compound  case  method  remark  q_IAO(O) in the ground state [e]
HfO2/SiO2 gate stack on Si0.75Ge0.25(001) biaxially strained to Si  O atom (bonded to 2 Si at 1.61 to 1.63 Å with an angle of 159°; 2.3 Å from the defect's centre; 0.1 Å into the Si0.75Ge0.25 from the Si0.75Ge0.25/SiO2 interface at the channel's lower face) at a Si dangling bond (backed by two Ge and one O) with added S (charge 0; spin moment 1 μB; 0.8 Å into the amorphous SiO2 from the Si0.75Ge0.25/SiO2 interface at the channel's lower face) in a stack  HSE06  one small model of the interface; the alloy is an ordered stand-in  -0.91
HfO2/SiO2 (IL)/Si(110)  O atom (bonded to 1 H at 0.98 Å and 2 Si at 1.73 to 1.86 Å; bonded to the added H; 0.8 Å into the amorphous SiO2 from the Si/SiO2 interface at the channel's lower face) at interstitial H (charge +1; 1.5 Å into the amorphous SiO2 from the Si/SiO2 interface at the channel's lower face) in a stack  HSE06  one small model of the interface  -0.73
GeO2 on (111)-oriented Ge  O atom (bonded to 2 Ge at 1.73 to 1.79 Å with an angle of 136°; 3.6 Å from the defect's centre; 0.5 Å into the amorphous GeO2 from the interface) at a Ge dangling bond (backed by three Ge) (charge 0; spin moment 1 μB; 1.0 Å into the Ge from the interface) in a stack  HSE06  one small model of the interface  -0.83
Al2O3/GaN(0001) stack  O atom (bonded to 2 Al at 1.94 to 1.96 Å and 2 Ga at 2.01 to 2.07 Å; 4.4 Å from the defect's centre; 0.8 Å into the amorphous Al2O3 from the interface at the Ga face (0001) of GaN) at an N vacancy with added 2 F (charge +1; 1.1 Å into the GaN from the interface at the Ga face (0001) of GaN) in a stack  HSE06  one small model of the interface; the glass has partly ordered; includes a wider rearrangement of the stack  -0.79
Al2O3/Al0.25Ga0.75N(0001) stack  O atom (bonded to 2 Al at 1.82 to 1.84 Å and 1 Ga at 1.91 Å; 3.7 Å from the defect's centre; 0.9 Å into the amorphous Al2O3 from the interface at the Ga face (0001) of Al0.25Ga0.75N) at interstitial H (charge +1; 0.7 Å into the amorphous Al2O3 from the interface at the Ga face (0001) of Al0.25Ga0.75N) in a stack  HSE06  one small model of the interface; the glass has partly ordered; a bond of the stack has broken  -0.85
amorphous Hf0.5Zr0.5O2/amorphous SiO2 heterostructure  O atom (bonded to 1 Zr at 2.05 Å and 2 Hf at 2.11 to 2.13 Å; 5.1 Å from the defect's centre; 2.8 Å into the amorphous Hf0.5Zr0.5O2 from the interface) at an O vacancy (charge 0; 5.6 Å into the amorphous Hf0.5Zr0.5O2 from the interface) in a stack  HSE06  one small model of the interface; includes a wider rearrangement of the stack  -0.81
amorphous Al2O3/amorphous SiO2 heterostructure  O atom (bonded to 2 Si at 1.61 to 1.62 Å with an angle of 124°; 5.2 Å from the defect's centre; 2.7 Å into the amorphous SiO2 from the interface) at an O vacancy (charge 0; 0.5 Å into the amorphous Al2O3 from the interface) in a stack  HSE06  one small model of the interface  -0.92
HfO2 on (001)-oriented Ge  O atom (bonded to 1 Ge at 1.77 Å and 2 Hf at 2.24 to 2.40 Å; 3.7 Å from the defect's centre; 0.8 Å into the amorphous HfO2 from the interface) at a Ge dangling bond (backed by three Ge) with added F (charge 0; at the interface) in a stack  HSE06  one small model of the interface  -0.84
monoclinic HfO2(001)/amorphous SiO2 stack  O atom (bonded to 2 Hf at 1.91 to 1.95 Å with an angle of 141°; 5.1 Å from the defect's centre; 1.0 Å into the monoclinic HfO2 from the interface) at interstitial H (charge -1; 4.2 Å into the monoclinic HfO2 from the interface) in a stack  HSE06  one small model of the interface  -0.70
amorphous Al2O3/amorphous InGaZnO4 heterostructure  O atom (bonded to 3 Al at 1.82 to 2.13 Å and 1 In at 2.13 Å; bonded to the added In; 4.0 Å into the amorphous Al2O3 from the interface) at In on Al's site (charge 0; 5.1 Å into the amorphous Al2O3 from the interface) in a stack  HSE06  one small model of the interface  -0.84
SiO2 on GaN(1-100)  O atom (bonded to 1 H at 0.97 Å, 1 Si at 1.71 Å and 1 Ga at 2.00 Å; 1.7 Å from the defect's centre; 0.9 Å into the amorphous SiO2 from the interface) at a Ga dangling bond (backed by three N) with added H (charge +2; 0.3 Å into the amorphous SiO2 from the interface) in a stack  HSE06  one small model of the interface; the passivant doesn't stay bonded at the defect; a bond of the stack has broken; the defect has rebonded away from its first site  -0.72
amorphous Al2O3/amorphous In3GaZn2O8 heterostructure  O atom (bonded to 1 H at 0.97 Å, 1 Al at 2.08 Å, 1 Zn at 2.08 Å and 1 Ga at 2.12 Å; bonded to the added H; 0.6 Å into the amorphous In3GaZn2O8 from the interface) at Ti on In's site with added H (charge +2; 1.9 Å into the amorphous In3GaZn2O8 from the interface) in a stack  HSE06  one small model of the interface  -0.84
amorphous Al2O3 film on a β-Ga2O3(-201) substrate  O atom (bonded to 1 H at 0.96 Å and 3 Ga at 2.02 to 2.10 Å; bonded to the added H; 1.4 Å into the β-Ga2O3 from the interface) at an O vacancy with added 2 H (charge +2; 0.6 Å into the amorphous Al2O3 from the interface) in a stack  HSE06  one small model of the interface; the glass has partly ordered; atoms move off their sites  -0.68
amorphous HfO2/amorphous InGa3Zn2O8 heterostructure  O atom (bonded to 1 H at 0.96 Å, 1 Ga at 1.85 Å and 1 In at 2.34 Å; bonded to the added H; 3.4 Å into the amorphous InGa3Zn2O8 from the interface) at C on O's site with added H (charge +7; 2.9 Å into the amorphous InGa3Zn2O8 from the interface) in a stack  HSE06  one small model of the interface; includes a wider rearrangement of the stack; an unsure alignment; atoms move off their sites  -0.72
Si0.75Ge0.25(110)/SiO2 heterostructure with the Si0.75Ge0.25 epitaxially strained to Si  O atom (bonded to 2 Si at 1.62 Å with an angle of 138°; 2.2 Å from the defect's centre; 1.8 Å into the amorphous SiO2 from the interface) at a Si dangling bond (backed by two O and one Si) with added Cl (charge 0; 1.8 Å into the amorphous SiO2 from the interface) in a stack  HSE06  one small model of the interface  -0.91
4H-SiC with SiO2 films on its polar faces (model 4)  O atom (bonded to 1 H at 0.97 Å and 2 Si at 1.76 to 1.87 Å; bonded to the added H; 1.0 Å into the amorphous SiO2 from the interface at the Si face (0001) of 4H-SiC) at a regular C-C bond with added 2 H (charge +2; 0.1 Å into the 4H-SiC from the interface at the Si face (0001) of 4H-SiC) in a stack  HSE06  one small model of the interface; a bond of the stack has broken; the named bond stays whole, and another breaks  -0.74
amorphous ZrO2/amorphous SiO2 heterostructure  O atom (bonded to 2 Si at 1.71 to 1.76 Å and 1 Zr at 2.17 Å; 1.5 Å from the defect's centre; 0.7 Å into the amorphous SiO2 from the interface) at an O vacancy (charge +2; 0.3 Å into the amorphous ZrO2 from the interface) in a stack  HSE06  one small model of the interface; includes a wider rearrangement of the stack; atoms move off their sites  -0.89
Al2O3 on arsenic-terminated (001) In0.5Ga0.5As  O atom (bonded to 3 Al at 1.72 to 1.93 Å; 4.1 Å from the defect's centre; 3.3 Å into the amorphous Al2O3 from the interface) at an O vacancy (charge 0; 2.8 Å into the amorphous Al2O3 from the interface) in a stack  HSE06  one small model of the interface; the alloy is an ordered stand-in  -0.92
amorphous Al2O3 on cubic bixbyite In2O3(001)  O atom (bonded to 1 W at 1.76 Å and 1 In at 2.25 Å with an angle of 146°; bonded to the added W; 0.6 Å into the bixbyite In2O3 from the interface) at W on In's site with added H (charge +4; at the interface) in a stack  HSE06  one small model of the interface; includes a wider rearrangement of the stack  -0.64